First-principles data

In4AlGaAs4Sb2 (No. 5)
functional: PBE+D3(BJ)
remark: doubtful: it includes the strain energy of another functional's geometry
energy of mixing ΔE_mix (reference states: In2AlAs2Sb and In2GaAs2Sb, both in space group Imm2): 0.715 meV per atom